Computed values

Task: estimate the r²SCAN result for a Ge dangling bond (backed by two Ge and one O) with added O near the interface of GeO2 on Ge(001) (0.8 Å from interface 1 on the Ge side) (remark: one site in one model; a metastable level in HSE06; a lower structure may be missing; the passivant also bonds to other atoms; includes a wider rearrangement of the stack; the same calculation in HSE06 missed its lab check).
Answer: transition level above valence band of Ge (+1/0) 0.10 eV

Task: estimate the HISS result for near-interface O vacancy in HfO2/Ge(001) (0.4 Å into the amorphous HfO2 from interface 1, the upper (001) face of Ge against HfO2, at a site bonded to 2 Ge + 1 Hf) (remark: one site in one model; one charge is only metastable; a nearby site is lower; a lower state of another sort isn't counted; includes a wider rearrangement of the stack; a lower structure may be missing; a broken-symmetry spin state; the same calculation in HSE06 missed its lab check).
Answer: transition level above valence band of Ge (+2/0) -0.06 eV